DFT results

amorphous Hf44Zr35Y21 oxynitride with 8% N; r2SCAN+rVV10 (remark: a learned potential made the glass; this method failed its lab check; its conductivities tend to be low); κ_AF(100 K) 0.432 W/(m K); κ_AF(150 K) 0.604 W/(m K); κ_AF(200 K) 0.730 W/(m K); κ_AF(250 K) 0.819 W/(m K); κ_AF(400 K) 0.959 W/(m K); κ_AF(500 K) 1.00 W/(m K)
melt-quenched amorphous In₂O₃-SnO₂-WO₃ (34.8 mol% SnO₂ and 20.3 mol% WO₃, balance In₂O₃); r2SCAN+rVV10 (remark: a learned potential made the glass; this method failed its lab check; its conductivities tend to be low); κ_AF(100 K) 0.412 W/(m K); κ_AF(150 K) 0.539 W/(m K); κ_AF(200 K) 0.627 W/(m K); κ_AF(250 K) 0.688 W/(m K); κ_AF(400 K) 0.784 W/(m K); κ_AF(500 K) 0.813 W/(m K)
melt-quenched amorphous Al₀.₂₅Si₀.₁₂₅O₀.₆₂₅, As-for-Al substitution, mean over sites; HSE06 (remark: this method failed its lab check; a learned potential made the glass; HSE06 spreads holes too much in silica); Hubbard correlation energy U_eff of the center with charge +1 -0.71 eV; Hubbard correlation energy U_eff of the center with charge 0 3.00 eV
amorphous Fe69Zr13Ni11B7; r2SCAN (remark: a learned potential made the glass); density ρ 7.51 g/cm³